Computed values

| Compound | Symmetry | Functional | Result |
|---|---|---|---|
| Ni₅GeP | P4/mmm | DFT (r2SCAN) | density 8.36 g/cm3; decomposition energy (negative if stable) -14 meV per atom; cohesive energy per atom 4.76 eV per atom; density of states at the Fermi energy 0.59 per eV per atom |
| FeGa6Ge2 | P-62m | DFT (r2SCAN) | density 6.85 g/cm3; decomposition energy (negative if stable) 183 meV per atom; cohesive energy per atom 3.14 eV per atom; density of states at the Fermi energy 0.26 per eV per atom |
| SrCoSbO5 | P21/c | DFT (r2SCAN) | density 5.61 g/cm3; cohesive energy per atom 4.81 eV per atom |
| Ba₃CaP₂Cl₂ | Cm | r2SCAN+rVV10 | density 3.75 g/cm3; decomposition energy (negative if stable) 31 meV per atom; cohesive energy per atom 4.29 eV per atom |
| ThNi₂H₆ | P6/mmm | DFT (r2SCAN) | density 8.22 g/cm3; cohesive energy per atom 3.65 eV per atom; density of states at the Fermi energy 0.259 per eV per atom |
| BaAl₂H₈ (barium tetrahydroaluminate) | P4/mnc | DFT (r2SCAN) | density 2.60 g/cm3; decomposition energy (negative if stable) 57 meV per atom; cohesive energy per atom 2.79 eV per atom |
| PuGa4 | Imma | DFT (r2SCAN) | density 9.21 g/cm3; decomposition energy (negative if stable) 20 meV per atom; cohesive energy per atom 3.30 eV per atom; density of states at the Fermi energy 0.47 per eV per atom |
| NaGaS₂ | I4̄2d | DFT (r2SCAN) | density 2.86 g/cm3; decomposition energy (negative if stable) -32 meV per atom; cohesive energy per atom 3.59 eV per atom |